Formula & Space group & System & Theory & Remark & EA [eV] \\
\hline
BaNb$_{2}$O$_{3}$(PO$_{4}$)$_{2}$ & #167 & (0001) surface, half a layer of Ba termination above O, from the bulk band edges & r2SCAN meta-GGA & - & 2.28 \\
C20H28CoNa2O26 & P-1 & (111) surface, ending in HO3 over CH5O, from the bulk band edges & r²SCAN+U+rVV10 & - & 4.10 \\
TlTmSe2 & R-3m & (10-14) surface, ending in Se over TlTm, from the bulk band edges & HSE06 hybrid DFT & 4f levels left out & 2.67 \\
GdPtSb & #216 & (111) surface, Gd termination above Pt, from the bulk band edges & r2SCAN meta-GGA & - & 2.31 \\